DFT results

With GFN1-xTB (tight binding), we obtain for SiGe [P21/m] a lowest optical phonon at the zone centre (negative if imaginary) of 69.01 cm⁻¹.